Task: estimate the r²SCAN result for the NiSi2–CdS (000-1) interface.
Answer: interface energy E_int 0.79 J m-2

Q: What does r2SCAN+rVV10 give for I-42d AgAlSe2(110) on P-4m2 AlInP2(100) [zincblende (110)], fit 2 (remark: this method missed its lab check)?
A: The valence band offset (film relative to the substrate) is -0.21 eV and the conduction band offset (film relative to the substrate) is -0.24 eV.

Q: What does r²SCAN give for Nb on CdS(10-10)?
A: The interface energy E_int is -0.45 J m-2.

Q: What does r2SCAN+rVV10 give for a film of zinc-blende BeTe (110) on tetragonal Si3Ge (112) [diamond structure (110)], coincidence cell 3?
A: The work of separation per unit interface area is 1.21 J m-2, the minimum film–substrate interatomic distance is 2.23 Å and the dipole-induced energy shift at the interface is -0.53 eV.

Q: What does r2SCAN+rVV10 with HSE06 band edges give for the rock-salt InTe (110)/rhombohedral LaAlO3 (10-14) interface (remark: this method failed a lab check: a barrier's change between two metals on one substrate)?
A: The φ_Bn is 1.94 eV and the φ_Bp is 3.30 eV.

Q: What does r²SCAN give for the TaS2–6H-SiC (000-1) interface?
A: The interface energy E_int is 1.58 J m-2.

Task: estimate the r²SCAN result for the La0.9Si0.1O1.55/Si3Ge insulator-semiconductor interface (remark: a learned potential made the glass; this method failed its lab check).
Answer: density of the insulating layer 5.859 g/cm³ and insulator's high-frequency relative permittivity ε_∞ 4.003

Q: What does r2SCAN+rVV10 give for a film of trigonal NiTe2 (0001) on rhombohedral Bi (0001)?
A: The work of separation per unit area is 0.47 J m-2, the shortest distance across the interface is 3.19 Å and the Φ(film) − Φ(substrate) is 0.58 eV.

Task: estimate the r2SCAN+rVV10 result for Li (110) on top of C-terminated W2C (110).
Answer: interface separation energy 2.55 J m-2, W_ad (capped at 2γ_metal) 1.10 J m-2, equilibrium wetting angle θ_eq 0 ° and interfacial spacing d 1.46 Å

Task: estimate the r2SCAN+rVV10 result for a film of tetragonal YSi2 (103) on rhombohedral GeSb2Te4 (0001).
Answer: shortest distance across the interface 3.03 Å and dipole-induced potential shift at the interface -0.06 eV

Task: estimate the r²SCAN result for the Ir–AlGaN2 (10-10) interface.
Answer: interface energy E_int 2.74 J m-2

Q: What does HSE06 + SOC give for the junction between Hg0.5Mg0.5S and Ge0.9375Sn0.0625 (substrate: Al0.625Ga0.375As(110)) (remark: this method failed a lab check: barrier for electrons)?
A: The conduction band offset (second layer relative to the first layer) is 0.396 eV.

Task: estimate the r2SCAN+rVV10 result for a film of orthorhombic Zn2SnO4 (010) [spinel (110)] on trigonal Te (10-10).
Answer: work of separation per unit area 0.81 J m-2, shortest distance across the interface 2.15 Å and dipole-induced potential shift at the interface -0.02 eV

Q: What does r2SCAN+rVV10 give for a film of tetragonal Pd4S (100) on tetragonal CuAl2 (211)?
A: The work of separation per unit area is 4.15 J m-2, the shortest distance across the interface is 2.35 Å and the Φ(film) − Φ(substrate) is 0.77 eV.

Q: What does r²SCAN give for ZrSi on H-terminated diamond(111)?
A: The interface energy E_int is 0.84 J m-2.

Task: estimate the r2SCAN with HSE06 band edges result for La5Si3 on Si(111), with segregated Pt (remark: this method failed its lab check).
Answer: φ_Bn 0.43 eV and φ_Bp 0.69 eV

Task: estimate the r2SCAN+rVV10 with HSE06 band edges result for the 2D heterostructure WSi2N4/WSeS.
Answer: conduction band offset (top layer relative to the bottom layer) 1.042 eV

Q: What does r2SCAN+rVV10 with HSE06 band edges give for the monoclinic Ni3Sn4 (001)/orthorhombic GaO2H (100) interface (remark: this method failed a lab check: a barrier's change between two metals on one substrate)?
A: The φ_Bn is 0.62 eV and the φ_Bp is 4.91 eV.

Task: estimate the r2SCAN+rVV10 with HSE06 band edges result for the zircon-type HfSiO4 (110)/orthorhombic Ba3P4 (100) heterointerface.
Answer: valence band offset (film relative to the substrate) -4.32 eV and conduction band offset (film relative to the substrate) 1.90 eV

Task: estimate the r2SCAN+rVV10 with dielectric-dependent hybrid r2SCAN band edges result for the cubic ZnSe (110)/tetragonal InGaP2 (100) [zincblende (110)] heterointerface (remark: not checked against measurements).
Answer: valence band offset (film relative to the substrate) -0.74 eV and conduction band offset (film relative to the substrate) 0.11 eV

Q: What does r2SCAN+rVV10 give for Cmc21 Si2N2O(010) on Fm-3m Au(111) (remark: an idealized interface; this method failed its lab check)?
A: The reciprocal of the relaxed-ion interface capacitance per unit area is -1.7 m²/F and the relaxed-ion EOT penalty is -0.6 Å.

Task: estimate the r²SCAN result for a crystalline TiVC2/Al2O3 gate stack, interfacial oxygen 4.5 nm⁻² (remark: a learned potential made the glass; this method failed its lab check).
Answer: gate electrode EWF 4.105 eV

Task: estimate the r2SCAN+rVV10 result for bilayer CdInGaS4 (remark: this method failed a lab check: work of separation).
Answer: separation energy per unit area 0.26 J m-2

Q: What does r2SCAN+rVV10 give for a film of fcc Pt (110) on hexagonal Hf5Si3 (10-10)?
A: The work of separation per unit area is 6.14 J m-2, the shortest distance across the interface is 2.37 Å and the Φ(film) − Φ(substrate) is 1.65 eV.

Q: What does r2SCAN with HSE06 band edges give for the Er–GaP (001) interface (remark: this method failed a lab check: a barrier's change between two contacts on one III–V crystal; this method failed a lab check: a barrier's change between two nitrides or other such compounds on Si or Ge; 4f levels left out)?
A: The φ_Bn is 0.74 eV and the φ_Bp is 1.49 eV.

Task: estimate the r2SCAN+rVV10 result for a film of bcc Nb (100) on monoclinic TaON (11-1) (remark: this method failed a lab check: work of separation).
Answer: work of separation per unit area 3.21 J m-2

Task: estimate the r2SCAN+rVV10 result for a film of orthorhombic SrZrO3 (010) on fcc Ag (100) (remark: this method missed its lab check).
Answer: electronic contribution to the film's out-of-plane dielectric constant 4.25

Q: What does r2SCAN+rVV10 with HSE06 band edges give for the ε-ZnO2H2 (001)/cubic Lu2Ti2O7 (100) heterointerface?
A: The valence band offset (film relative to the substrate) is -0.78 eV and the conduction band offset (film relative to the substrate) is -0.12 eV.

Task: estimate the HSE06 + SOC result for the junction between Al0.75Ga0.25As0.9375P0.0625 and In0.9375Al0.0625P (substrate: In0.25Ga0.75As(110)).
Answer: conduction band offset (second layer relative to the first layer) -0.346 eV, valence band offset (first layer relative to the second layer) 0.021 eV, calculated band gap of the first layer 1.893 eV and calculated band gap of the second layer 1.568 eV

Q: What does r²SCAN give for the Sc3CoC4–SiGe (001) interface?
A: The interface energy E_int is 0.22 J m-2.

Task: estimate the r2SCAN+rVV10 with HSE06 band edges result for the 2D heterostructure ZrSe3/GaS.
Answer: conduction band offset (top layer relative to the bottom layer) -1.033 eV

Q: What does r2SCAN with HSE06 band edges give for the YGa–AlGaAs2 (001) interface (remark: this method failed its lab check)?
A: The φ_Bn is 0.49 eV and the φ_Bp is 1.25 eV.